Computed values

calcium vanadium zinc fluoride (CaVZnF6) (P312), +3.6% (0001) biaxial strain
functional: MACE-MPA-0 (machine-learned potential)
cell volume per atom: 14.1 Å³/atom

indium gallium nitride (In2Ga3N5) (I-4m2)
functional: SevenNet-l3i5 (machine-learned potential)
cell volume per atom: 13.4 Å³/atom

cadmium scandium indium oxide (Cd2Sc3InO8) (R-3m), -3.6% (0001) biaxial strain
functional: r²SCAN
remark: without LO-TO splitting
maximum zone-center phonon frequency (no LO-TO splitting): 663 cm⁻¹

LuGaO3 (Imma)
functional: PBEsol
min. optical phonon freq. at Γ (imag. as negative): -106.4 cm⁻¹
relative permittivity ε_r (electronic contribution, averaged over directions): 4.584
n_∞ (orientational average): 2.141

Mo2WS5Te (Cm)
functional: optB86b-vdW
remark: doubtful: it includes the strain energy of another functional's geometry
formation enthalpy: -0.88 eV atom⁻¹

gold copper tin antimonide (Au2Cu2SnSb) (I4mm), -1% (001) biaxial strain
functional: PBEsol
remark: without LO-TO splitting
maximum zone-center phonon frequency (no LO-TO splitting): 181 cm⁻¹

KSbO2 (C2/c)
functional: PBEsol
computed direct band gap: 1.821 eV

Ti3Mg2 intermetallic (R-3m), under biaxial strain of -2.4% in the (0001) plane, other dimensions fixed
functional: PBEsol
remark: without LO-TO splitting
maximum zone-center phonon frequency (no LO-TO splitting): 325 cm⁻¹

TaAsO5 (P4/nmm), using the TaPO5 cell parameters
functional: HISS+SOC
computed electronic band gap: 6.69 eV

MgRb2SiS4 (I-42m)
functional: PBEsol
compression modulus: 27 GPa

sodium thallium niobium selenide (NaTl2NbSe4) (I-42m)
functional: PBEsol
compression modulus: 24 GPa

GaIn3AsSb3 (R3m)
functional: r²SCAN
cell volume per atom: 31.9 Å³/atom

chromium tungsten antimonide (Cr3WSb8) (P422), under biaxial strain of -3.6% in the (110) plane, other dimensions fixed
functional: HSE06
remark: doubtful
strain energy E_s: 34.51 meV atom⁻¹
⟨σ_∥⟩ (tension positive): -7.641 GPa

barium magnesium oxide (Ba3MgO) (Pm-3m)
functional: r²SCAN
cell volume per atom: 34.9 Å³/atom

cubic perovskite HgCsF3 (Pm-3m)
functional: r²SCAN
remark: doubtful
directionally averaged hole effective mass (harmonic mean): 0.872 m_e

AlSCl (P3m1), +1.5% uniaxial deformation along [1-100], cell otherwise fixed
functional: HSE06+D3
remark: doubtful: the cell may not be fully relaxed; without LO-TO splitting
maximum zone-center phonon frequency (no LO-TO splitting): 587 cm⁻¹

MgLaPd2 intermetallic (P4/mmm)
functional: PBEsol
min. optical phonon freq. at Γ (imag. as negative): 70.44 cm⁻¹

rhombohedral tungsten disulfide, [11-20], [0001] shear strain component = +6.75%
functional: r2SCAN+D3(BJ)
strain energy E_s: 4.083 meV atom⁻¹
tangential stress: 1.045 GPa

Sc2WMo intermetallic (P4mm)
functional: r²SCAN
product of resistivity and electron mean free path in the ab plane: 12.36 10⁻¹⁶ Ω m²
c-axis resistivity–mean free path product: 28.16 10⁻¹⁶ Ω m²

gold(I) sulfide (Au2S) (Pn-3m)
functional: r²SCAN
computed direct band gap: 2.436 eV

Cs2NaAlBr3F3 (Fmm2)
functional: LDA
computed electronic band gap: 3.98 eV

Al4S4BrClI2 (P1)
functional: MACE-MPA-0+D3(BJ) (machine-learned potential)
min. optical phonon freq. at Γ (imag. as negative): 26.65 cm⁻¹

Ti2Ni3Al (P4/mmm)
functional: PET-OMat-S (machine-learned potential)
compression modulus: 152 GPa

Mg2CdSO2 (Cm)
functional: PBEsol
effective mass of electrons: 0.20 m_e